Simulation summary

Q: What does Boltzmann transport with scattering in proportion to the density of states (r²SCAN's bands fitted to HSE06's, with spin-orbit coupling) give for rhombohedral ScSiTe3 (R-3, #148) (temperature: 900, bands: hse06)?
A: The Seebeck coefficient without doping at 900 K, with scattering in proportion to the density of states is 371 μV/K.